Computed values

intermetallic LuRu (2 1 1) surface (space group Pm3̄m, #221) by r2SCAN meta-GGA -> workfunction 3.6 eV
palladium selenide (Pd₄Se) (space group P4̄2₁c, #114), (2 0 1) slab by r2SCAN+rVV10 -> workfunction 4.9 eV
zirconium gallium carbide (Zr₃GaC) (space group Cmcm, #63), (0 1 0) slab by r2SCAN meta-GGA -> workfunction 3.9 eV
yttrium bismuth oxide (Y₂BiO₂) (space group I4/mmm, #139), (1 0 5) slab by r2SCAN meta-GGA -> workfunction 3.7 eV
intermetallic MgNiIr (1 0 3) surface (space group Imma, #74) by r2SCAN meta-GGA -> workfunction 4.4 eV
lanthanum aluminum silicide (La₃Al₄Si₆) (space group P3̄m1, #164), (101̄2) slab by r2SCAN meta-GGA -> workfunction 3.6 eV
palladium silver sulfide (Pd₆Ag₂S) (space group Fm3̄m, #225), (3 1 1) slab by r2SCAN meta-GGA -> workfunction 4.8 eV
V6OsSi (space group Pm-3), (110) surface by r2SCAN meta-GGA -> workfunction 4.2 eV